Q: What does LDA give for the germanium-I (100) surface?
A: The surface energy is 1.10 J/m2.
Experimentally, Ge (Fd-3m) has a surface energy of 1.06 J/m² ({111} implied).

Task: estimate the r2SCAN+rVV10 result for the CaLa2B2N4 (110) surface (space group Immm).
Answer: ionization energy 2.26 eV